DFT results

Q: What does r2SCAN+rVV10 give for Na4Sc3PaTe8 (R-3m)?
A: The calculated E_gap is 0.0 eV.

Measurements on SnWO4 (β, P213) find an optical gap of 2.91 eV (powder, microcubes).
Q: What does hybrid DFT (HSE06) give for tin tungstate (SnWO4) (P2_1/c)?
A: The calculated E_gap is 3.1 eV.

Task: estimate the hybrid DFT (HSE06) result for Na2TlAgCl6 (R3).
Answer: calculated E_gap 2.0 eV

Task: estimate the hybrid DFT (HSE06) result for LiCdCoF6 (C2/c).
Answer: calculated E_gap 3.9 eV

Q: What does hybrid DFT (HSE06) give for TlGdTe2 (R-3m)?
A: The calculated E_gap is 1.0 eV.

Q: What does DFT (r2SCAN) give for ScPd6Ga2 (C2/m)?
A: The calculated E_gap is 0.0 eV.

Q: What does GW (G₀W₀@r2SCAN) give for SrNb2O4 (Pbcm)?
A: The calculated E_gap is 1.9 eV.

Q: What does hybrid DFT (HSE06) give for PtTeS (C2/m)?
A: The calculated E_gap is 0.0 eV.

Task: estimate the hybrid DFT (HSE06) result for Ag3SiTe4 (Pmn21).
Answer: calculated E_gap 0.0 eV

Task: estimate the r2SCAN+U result for ThU8O18 (P-1).
Answer: calculated E_gap 1.4 eV

Q: What does hybrid DFT (HSE06) give for SrTi(BO3)2 (R-3)?
A: The calculated E_gap is 4.8 eV.

Q: What does hybrid DFT (HSE06) give for Ca2CrN3 (P-1)?
A: The calculated E_gap is 2.0 eV.

Task: estimate the hybrid DFT (HSE06) result for CdIn6Br8 (R-3).
Answer: calculated E_gap 2.8 eV

Q: What does hybrid DFT (HSE06) give for KMoP2O7 (P2_1/c)?
A: The calculated E_gap is 4.1 eV.

Task: estimate the hybrid DFT (HSE06) result for CsRh(SeO4)2 (P-3).
Answer: calculated E_gap 3.8 eV

Task: estimate the hybrid DFT (HSE06) result for Ba2Pb (Pnma).
Answer: calculated E_gap 0.4 eV